DFT results

We ran HSE06 hybrid DFT on interstitial O in amorphous In2O3 (Fermi level at the conduction band minimum, against ½O2) (remark: a learned potential made the glass; not checked against measurements, and a related check on crystals missed) and found that its standard deviation of the formation energy over sites, charge state 0 is 0.27 eV and its standard deviation of the formation energy over sites, charge state -2 is 0.50 eV.

We ran r2SCAN meta-GGA on a single F-for-O substitution in amorphous-phase InGaZnO4 (Fermi level at the conduction band minimum, against ½F2 and ½O2) (remark: a learned potential made the glass; not checked against measurements; some sites trap no further electrons; some of its traps are shallow in r2SCAN, and may ionise in a larger cell) and found that its standard deviation of the formation energy over sites, charge state -1 is 0.67 eV.

When H_O in a-GaZnO (Ga:Zn = 5:1) (Fermi level at the conduction band minimum, against ½O2 and ½H2) is calculated with r2SCAN meta-GGA (remark: a learned potential made the glass; not checked against measurements), the standard deviation of the formation energy over sites, charge state +1 is 0.41 eV and the standard deviation of the formation energy over sites, charge state -1 is 0.43 eV.

We ran r2SCAN meta-GGA on interstitial O in amorphous In-Ga-Zn oxide (In:Ga:Zn = 1:1:2) (Fermi level at the conduction band minimum, against ½O2) (remark: a learned potential made the glass; not checked against measurements, and a related check on crystals missed) and found that its standard deviation of the formation energy over sites, charge state 0 is 0.19 eV and its standard deviation of the formation energy over sites, charge state -2 is 0.41 eV.

We ran HSE06 (relaxed in HSE06) on fluorine interstitial (F_i) in a-In-Ga-Zn-O with In:Ga:Zn = 2:2:1 (Fermi level at the conduction band minimum, against ½F2) (remark: a learned potential made the glass; not checked against measurements) and found that its standard deviation of the formation energy over sites, charge state -1 is 0.35 eV.

When F on O's site in amorphous In-Ga-Zn oxide (In:Ga:Zn = 1:1:4) (Fermi level at the conduction band minimum, against ½F2 and ½O2) is calculated with r2SCAN meta-GGA (remark: a learned potential made the glass; not checked against measurements), the standard deviation of the formation energy over sites, charge state +1 is 0.30 eV.

We ran HSE06 hybrid DFT on hydrogen interstitial (H_i) in a-In-Ga-Zn-O with In:Ga:Zn = 10:1:1 (Fermi level at the conduction band minimum, against ½H2) (remark: a learned potential made the glass; not checked against measurements; some of its traps are shallow in r2SCAN, and may ionise in a larger cell) and found that its standard deviation of the formation energy over sites, charge state -1 is 0.53 eV.

We ran HISS on a single N-for-O substitution in amorphous-phase Ga2O3 (Fermi level at the conduction band minimum, against ½N2 and ½O2) (remark: a learned potential made the glass; not checked against measurements, and a related check on crystals missed; a single hole may be bound too weakly) and found that its standard deviation of the formation energy over sites, charge state 0 is 0.24 eV.